Q: What does HSE give for the orthorhombic CsAuTe (001) surface (space group Pmma, No. 51) (t_film = 21.8 Å)?
A: The electron affinity (EA) is 2.0 eV.

Task: estimate the HSE result for the monoclinic Li3AlGa2O6 (010) surface (space group Cm, No. 8) (t_film = 13.8 Å).
Answer: electron affinity (EA) 3.6 eV